[r2SCAN+SOC] Cu2GeSe3 (Cc) (remark: The undoped crystal's own electrons and holes change the coefficient by 10 μV/K or more up to 10¹⁹ per cm³ at 300 K, up to 10²⁰ at 600 K and up to 10²⁰ at 900 K, and the second set's often at heavier doping and lower temperature too. Those values, of which some even have their sign reversed, hang on the gap, and on giving electrons and holes the same relaxation time. r2SCAN usually makes a gap too narrow. HSE06 gives these bands a gap of 0.42 eV): thermopower of the undoped material at 300 K assuming DOS-proportional scattering = -103 uV/K, thermopower of the undoped material at 600 K assuming DOS-proportional scattering = -58 uV/K, thermopower of the undoped material at 900 K assuming DOS-proportional scattering = -44 uV/K